{"formula": "phosphorus-doped oxide (PSG) with 1 P per 8 Si (Si₃₂P₄O₇₄ cell)", "case": "one N2 molecule, guest stationary in the most stable position of one cell, its centre 3.25 Å from the nearest atom of the empty glass, nearest guest–host pair N–O at 3.13 Å", "xc": "r2SCAN+rVV10", "remark": "the glass is a bond-switching model", "harmonic wavenumber ν̃ of the highest-frequency guest mode in a rigid glass matrix [cm-1]": 2500, "2nd highest harmonic vibrational wavenumber of the guest in the rigid glass [cm-1]": 90, "3rd highest harmonic vibrational wavenumber of the guest in the rigid glass [cm-1]": 90, "4th highest harmonic frequency from the guest-only partial Hessian [cm-1]": 60, "5th highest harmonic frequency from the guest-only partial Hessian [cm-1]": 40, "6th highest harmonic frequency from the guest-only partial Hessian [cm-1]": 30}
{"formula": "non-crystalline Si₃N₄", "case": "one He atom, guest stationary in the most stable position of one cell, its centre 2.38 Å from the nearest atom of the empty glass, nearest guest–host pair He–N at 2.43 Å", "xc": "r2SCAN+rVV10", "remark": "a learned potential made the glass", "harmonic wavenumber ν̃ of the highest-frequency guest mode in a rigid glass matrix [cm-1]": 460, "2nd highest harmonic vibrational wavenumber of the guest in the rigid glass [cm-1]": 310, "3rd highest harmonic vibrational wavenumber of the guest in the rigid glass [cm-1]": 220}
{"formula": "amorphous organosilica (SiCOH) with a quarter of its siloxane linkages replaced by Si-CH₂-Si (represented by Si₃₂C₁₆O₄₈H₃₂)", "case": "one Kr atom, at the saddle point in the ring of 11 Si, 3 C and 8 O atoms forming one cell's bottleneck, centered 0.95 Å from the closest atom of the undeformed glass, with a closest contact of 2.43 Å between Kr and H", "xc": "r2SCAN+rVV10", "remark": "the glass is a bond-switching model", "harmonic wavenumber ν̃ of the highest-frequency guest mode in a rigid glass matrix [cm-1]": 160, "2nd highest harmonic vibrational wavenumber of the guest in the rigid glass [cm-1]": 130}
{"formula": "BPSG dielectric containing three boron and two phosphorus atoms per 14 silicon atoms (represented by Si₂₈B₆P₄O₇₅)", "case": "one NH3 molecule, TS, one cell's bottleneck, 7 Si/1 B/1 P/9 O ring, center 2.09 Å from nearest pristine-glass atom, min. contact 2.24 Å (H–O)", "xc": "r2SCAN+rVV10", "remark": "the glass is a bond-switching model; a lower path may be missing", "harmonic wavenumber ν̃ of the highest-frequency guest mode in a rigid glass matrix [cm-1]": 3620, "2nd highest harmonic vibrational wavenumber of the guest in the rigid glass [cm-1]": 3590, "3rd highest harmonic vibrational wavenumber of the guest in the rigid glass [cm-1]": 3470, "4th highest harmonic frequency from the guest-only partial Hessian [cm-1]": 1640, "5th highest harmonic frequency from the guest-only partial Hessian [cm-1]": 1630, "6th highest harmonic frequency from the guest-only partial Hessian [cm-1]": 1020}
{"formula": "non-crystalline SiO₂", "case": "one CO2 molecule, at the TS, bottleneck of one cell, ring = 8 Si + 8 O, d(bottleneck center–nearest atom) = 2.31 Å in the unperturbed host, guest–host d_min = 2.62 Å for C···O", "xc": "r2SCAN+rVV10", "remark": "a learned potential made the glass", "harmonic wavenumber ν̃ of the highest-frequency guest mode in a rigid glass matrix [cm-1]": 2420, "2nd highest harmonic vibrational wavenumber of the guest in the rigid glass [cm-1]": 1360, "3rd highest harmonic vibrational wavenumber of the guest in the rigid glass [cm-1]": 640, "4th highest harmonic frequency from the guest-only partial Hessian [cm-1]": 620, "5th highest harmonic frequency from the guest-only partial Hessian [cm-1]": 260, "6th highest harmonic frequency from the guest-only partial Hessian [cm-1]": 230}
{"formula": "non-crystalline Si₂N₂O", "case": "one triplet O2 molecule, solute at rest in its lowest-energy site in one amorphous cell, centred 2.62 Å from the nearest atom of the solute-free host, minimum solute–host separation r(O–O) = 2.67 Å", "xc": "r2SCAN+rVV10", "remark": "a learned potential made the glass; the search can miss sites where the gas takes an electron or reacts", "harmonic wavenumber ν̃ of the highest-frequency guest mode in a rigid glass matrix [cm-1]": 1610, "2nd highest harmonic vibrational wavenumber of the guest in the rigid glass [cm-1]": 210, "3rd highest harmonic vibrational wavenumber of the guest in the rigid glass [cm-1]": 170, "4th highest harmonic frequency from the guest-only partial Hessian [cm-1]": 140, "5th highest harmonic frequency from the guest-only partial Hessian [cm-1]": 100, "6th highest harmonic frequency from the guest-only partial Hessian [cm-1]": 100}
{"formula": "Si₄₀O₄₀N₁₈C₁₀H₁₄ model of amorphous SiOCN with 11 at.% hydrogen", "case": "one NH3 molecule, in the transition state at the diffusion bottleneck of one model cell, within a ring of 10 silicon, 4 carbon and 6 oxygen atoms, centred 1.13 Å from the nearest atom of the undistorted glass, with a closest contact of 1.95 Å between H and H", "xc": "r2SCAN+rVV10", "remark": "the glass is a bond-switching model", "7th highest harmonic frequency from the guest-only partial Hessian [cm-1]": 530, "8th highest harmonic frequency from the guest-only partial Hessian [cm-1]": 330, "9th highest harmonic frequency from the guest-only partial Hessian [cm-1]": 290, "10th highest harmonic frequency from the guest-only partial Hessian [cm-1]": 210, "11th highest harmonic frequency from the guest-only partial Hessian [cm-1]": 170}
{"formula": "amorphous silicon oxycarbide with 9% C and no H (modelled as Si42C10O64)", "case": "one HCl molecule, at one cell's lowest site, centred 3.16 Å from the nearest atom of the undisturbed glass, closest contact H to O 1.96 Å, at rest", "xc": "r2SCAN+rVV10", "remark": "the glass is a bond-switching model; for the intact gas, which may also react with the glass", "harmonic wavenumber ν̃ of the highest-frequency guest mode in a rigid glass matrix [cm-1]": 2750, "2nd highest harmonic vibrational wavenumber of the guest in the rigid glass [cm-1]": 440, "3rd highest harmonic vibrational wavenumber of the guest in the rigid glass [cm-1]": 360, "4th highest harmonic frequency from the guest-only partial Hessian [cm-1]": 100, "5th highest harmonic frequency from the guest-only partial Hessian [cm-1]": 60, "6th highest harmonic frequency from the guest-only partial Hessian [cm-1]": 40}
{"formula": "hydrogenated amorphous silicon, with 10% H (modelled as H12Si108)", "case": "one CO2 molecule, at one cell's lowest site, centred 2.53 Å from the nearest atom of the undisturbed glass, closest contact O to H 2.52 Å, at rest", "xc": "r2SCAN+rVV10", "remark": "a learned potential made the glass; for the intact gas, which may also react with the glass", "7th highest harmonic frequency from the guest-only partial Hessian [cm-1]": 100, "8th highest harmonic frequency from the guest-only partial Hessian [cm-1]": 90, "9th highest harmonic frequency from the guest-only partial Hessian [cm-1]": 70}
{"formula": "non-crystalline Al₂O₃", "case": "one H2 molecule, guest stationary in the most stable position of one cell, its centre 2.46 Å from the nearest atom of the empty glass, nearest guest–host pair H–O at 2.15 Å", "xc": "r2SCAN+rVV10", "remark": "a learned potential made the glass", "harmonic wavenumber ν̃ of the highest-frequency guest mode in a rigid glass matrix [cm-1]": 4180, "2nd highest harmonic vibrational wavenumber of the guest in the rigid glass [cm-1]": 750, "3rd highest harmonic vibrational wavenumber of the guest in the rigid glass [cm-1]": 500, "4th highest harmonic frequency from the guest-only partial Hessian [cm-1]": 400, "5th highest harmonic frequency from the guest-only partial Hessian [cm-1]": 390, "6th highest harmonic frequency from the guest-only partial Hessian [cm-1]": 300}
{"formula": "hydrogenated amorphous silicon-carbon alloy (a-SiC:H) with 42 at.% H (model composition Si₄₀C₄₄H₆₀)", "case": "one triplet O2 molecule, single-cell bottleneck, center-to-nearest-atom distance 1.46 Å in the pristine glass, closest approach 2.11 Å between O and H, evaluated at the transition state", "xc": "r2SCAN+rVV10", "remark": "the glass is a bond-switching model; the search can miss sites where the gas takes an electron or reacts; the gas is partly an ion, which semilocal DFT favours; another electronic state may be lower", "harmonic wavenumber ν̃ of the highest-frequency guest mode in a rigid glass matrix [cm-1]": 1310, "2nd highest harmonic vibrational wavenumber of the guest in the rigid glass [cm-1]": 290, "3rd highest harmonic vibrational wavenumber of the guest in the rigid glass [cm-1]": 270, "4th highest harmonic frequency from the guest-only partial Hessian [cm-1]": 220, "5th highest harmonic frequency from the guest-only partial Hessian [cm-1]": 190}
{"formula": "non-crystalline Nb₂O₅", "case": "one He atom, at the TS, bottleneck of one cell, ring = 7 Nb + 7 O, d(bottleneck center–nearest atom) = 1.98 Å in the unperturbed host, guest–host d_min = 2.12 Å for He···O", "xc": "r2SCAN+rVV10", "remark": "a learned potential made the glass", "harmonic wavenumber ν̃ of the highest-frequency guest mode in a rigid glass matrix [cm-1]": 650, "2nd highest harmonic vibrational wavenumber of the guest in the rigid glass [cm-1]": 480}
{"formula": "hydrogenated amorphous silicon nitride (SiN:H) with 20% H (modelled as Si44N62H26)", "case": "one HF molecule, at one cell's bottleneck, in a ring of 9 Si and 9 N atoms, centred 1.58 Å from the nearest atom of the undisturbed glass, closest contact H to N 1.40 Å, at the transition state", "xc": "r2SCAN+rVV10", "remark": "the glass is a bond-switching model; for the intact gas, which may also react with the glass", "harmonic wavenumber ν̃ of the highest-frequency guest mode in a rigid glass matrix [cm-1]": 1810, "2nd highest harmonic vibrational wavenumber of the guest in the rigid glass [cm-1]": 1240, "3rd highest harmonic vibrational wavenumber of the guest in the rigid glass [cm-1]": 1140, "4th highest harmonic frequency from the guest-only partial Hessian [cm-1]": 370, "5th highest harmonic frequency from the guest-only partial Hessian [cm-1]": 240}
{"formula": "organosilicate glass (SiCOH) with two methyl groups to three Si (modelled as Si27C18O45H54)", "case": "one CO molecule, at one cell's bottleneck, centred 1.38 Å from the nearest atom of the undisturbed glass, closest contact O to H 2.39 Å, at the transition state", "xc": "r2SCAN+rVV10", "remark": "the glass is a bond-switching model; one of the path's saddles is unconfirmed, so the barrier may be too low", "harmonic wavenumber ν̃ of the highest-frequency guest mode in a rigid glass matrix [cm-1]": 2180, "2nd highest harmonic vibrational wavenumber of the guest in the rigid glass [cm-1]": 160, "3rd highest harmonic vibrational wavenumber of the guest in the rigid glass [cm-1]": 140, "4th highest harmonic frequency from the guest-only partial Hessian [cm-1]": 140, "5th highest harmonic frequency from the guest-only partial Hessian [cm-1]": 90}
{"formula": "non-crystalline ZrO₂", "case": "one H2 molecule, at the TS, bottleneck of one cell, ring = 4 Zr + 4 O, d(bottleneck center–nearest atom) = 0.64 Å in the unperturbed host, guest–host d_min = 1.90 Å for H···O", "xc": "r2SCAN+rVV10", "remark": "a learned potential made the glass; bonds of the glass change; for the intact gas, which may also react with the glass", "harmonic wavenumber ν̃ of the highest-frequency guest mode in a rigid glass matrix [cm-1]": 3940, "2nd highest harmonic vibrational wavenumber of the guest in the rigid glass [cm-1]": 1210, "3rd highest harmonic vibrational wavenumber of the guest in the rigid glass [cm-1]": 980, "4th highest harmonic frequency from the guest-only partial Hessian [cm-1]": 890, "5th highest harmonic frequency from the guest-only partial Hessian [cm-1]": 590}
{"formula": "7 at.% F-doped silica glass (SiOF) modeled as Si₃₆F₈O₆₈", "case": "one Ne atom, guest stationary in the most stable position of one cell, its centre 2.93 Å from the nearest atom of the empty glass, nearest guest–host pair Ne–O at 2.94 Å", "xc": "r2SCAN+rVV10", "remark": "the glass is a bond-switching model", "harmonic wavenumber ν̃ of the highest-frequency guest mode in a rigid glass matrix [cm-1]": 80, "2nd highest harmonic vibrational wavenumber of the guest in the rigid glass [cm-1]": 60, "3rd highest harmonic vibrational wavenumber of the guest in the rigid glass [cm-1]": 60}
{"formula": "amorphous AlN", "case": "one N2 molecule, at one cell's lowest site, centred 1.93 Å from the nearest atom of the undisturbed glass, closest contact N to Al 2.11 Å, at rest", "xc": "r2SCAN+rVV10", "remark": "a learned potential made the glass; bonds of the glass change; for the intact gas, which may also react with the glass; the gas is partly an ion, which semilocal DFT favours", "harmonic wavenumber ν̃ of the highest-frequency guest mode in a rigid glass matrix [cm-1]": 2320, "2nd highest harmonic vibrational wavenumber of the guest in the rigid glass [cm-1]": 330, "3rd highest harmonic vibrational wavenumber of the guest in the rigid glass [cm-1]": 320, "4th highest harmonic frequency from the guest-only partial Hessian [cm-1]": 290, "5th highest harmonic frequency from the guest-only partial Hessian [cm-1]": 250, "6th highest harmonic frequency from the guest-only partial Hessian [cm-1]": 190}
{"formula": "hydrogenated amorphous silicon carbonitride (SiCN:H) with 21% H (modelled as Si46N32C26H28)", "case": "one H2 molecule, at one cell's lowest site, centred 2.15 Å from the nearest atom of the undisturbed glass, closest contact H to H 2.15 Å, at rest", "xc": "r2SCAN+rVV10", "remark": "the glass is a bond-switching model; for the intact gas, which may also react with the glass", "harmonic wavenumber ν̃ of the highest-frequency guest mode in a rigid glass matrix [cm-1]": 4300, "2nd highest harmonic vibrational wavenumber of the guest in the rigid glass [cm-1]": 410, "3rd highest harmonic vibrational wavenumber of the guest in the rigid glass [cm-1]": 370, "4th highest harmonic frequency from the guest-only partial Hessian [cm-1]": 330, "5th highest harmonic frequency from the guest-only partial Hessian [cm-1]": 270, "6th highest harmonic frequency from the guest-only partial Hessian [cm-1]": 180}
{"formula": "organosilicate glass (SiCOH) with one methyl group to three Si (modelled as Si30C10O55H30)", "case": "one HF molecule, at one cell's lowest site, centred 2.34 Å from the nearest atom of the undisturbed glass, closest contact H to O 1.63 Å, at rest", "xc": "r2SCAN+rVV10", "remark": "the glass is a bond-switching model", "harmonic wavenumber ν̃ of the highest-frequency guest mode in a rigid glass matrix [cm-1]": 3420, "2nd highest harmonic vibrational wavenumber of the guest in the rigid glass [cm-1]": 830, "3rd highest harmonic vibrational wavenumber of the guest in the rigid glass [cm-1]": 680, "4th highest harmonic frequency from the guest-only partial Hessian [cm-1]": 210, "5th highest harmonic frequency from the guest-only partial Hessian [cm-1]": 80, "6th highest harmonic frequency from the guest-only partial Hessian [cm-1]": 70}
{"formula": "hydrogenated amorphous carbon (a-C:H, 36 at.% H, C₉₆H₅₄ cell)", "case": "one CO molecule, guest stationary in the most stable position of one cell, its centre 2.9 Å from the nearest atom of the empty glass, nearest guest–host pair C–H at 2.68 Å", "xc": "r2SCAN+rVV10", "remark": "the glass is a bond-switching model; for the intact gas, which may also react with the glass", "harmonic wavenumber ν̃ of the highest-frequency guest mode in a rigid glass matrix [cm-1]": 2160, "2nd highest harmonic vibrational wavenumber of the guest in the rigid glass [cm-1]": 100, "3rd highest harmonic vibrational wavenumber of the guest in the rigid glass [cm-1]": 90, "4th highest harmonic frequency from the guest-only partial Hessian [cm-1]": 60, "5th highest harmonic frequency from the guest-only partial Hessian [cm-1]": 50, "6th highest harmonic frequency from the guest-only partial Hessian [cm-1]": 40}
{"formula": "amorphous HfAl2O5", "case": "one He atom, at one cell's lowest site, centred 2.24 Å from the nearest atom of the undisturbed glass, closest contact He to O 2.31 Å, at rest", "xc": "r2SCAN+rVV10", "remark": "a learned potential made the glass", "harmonic wavenumber ν̃ of the highest-frequency guest mode in a rigid glass matrix [cm-1]": 430, "2nd highest harmonic vibrational wavenumber of the guest in the rigid glass [cm-1]": 330, "3rd highest harmonic vibrational wavenumber of the guest in the rigid glass [cm-1]": 290}
{"formula": "SiO₂ glass with six Si atoms per OH group (represented by Si₃₆O₇₅H₆)", "case": "one NH3 molecule, guest stationary in the most stable position of one cell, its centre 2.52 Å from the nearest atom of the empty glass, nearest guest–host pair N–H at 1.65 Å", "xc": "r2SCAN+rVV10", "remark": "the glass is a bond-switching model", "harmonic wavenumber ν̃ of the highest-frequency guest mode in a rigid glass matrix [cm-1]": 3560, "2nd highest harmonic vibrational wavenumber of the guest in the rigid glass [cm-1]": 3550, "3rd highest harmonic vibrational wavenumber of the guest in the rigid glass [cm-1]": 3440, "4th highest harmonic frequency from the guest-only partial Hessian [cm-1]": 1650, "5th highest harmonic frequency from the guest-only partial Hessian [cm-1]": 1630, "6th highest harmonic frequency from the guest-only partial Hessian [cm-1]": 1140}
{"formula": "organosilicate glass (SiCOH) with one methyl group to each Si (modelled as Si22C22O33H66)", "case": "one He atom, at one cell's bottleneck, centred 1.73 Å from the nearest atom of the undisturbed glass, closest contact He to H 2.23 Å, at the transition state", "xc": "r2SCAN+rVV10", "remark": "the glass is a bond-switching model", "harmonic wavenumber ν̃ of the highest-frequency guest mode in a rigid glass matrix [cm-1]": 250, "2nd highest harmonic vibrational wavenumber of the guest in the rigid glass [cm-1]": 100}
{"formula": "amorphous SiOₓ with x = 1.5 (modelled as Si44O66)", "case": "one H2O molecule, at one cell's bottleneck, in a ring of 7 Si and 5 O atoms, centred 2.29 Å from the nearest atom of the undisturbed glass, closest contact H to O 1.67 Å, at the transition state", "xc": "r2SCAN+rVV10", "remark": "the glass is a bond-switching model", "harmonic wavenumber ν̃ of the highest-frequency guest mode in a rigid glass matrix [cm-1]": 3740, "2nd highest harmonic vibrational wavenumber of the guest in the rigid glass [cm-1]": 3620, "3rd highest harmonic vibrational wavenumber of the guest in the rigid glass [cm-1]": 1590, "4th highest harmonic frequency from the guest-only partial Hessian [cm-1]": 700, "5th highest harmonic frequency from the guest-only partial Hessian [cm-1]": 640, "6th highest harmonic frequency from the guest-only partial Hessian [cm-1]": 380}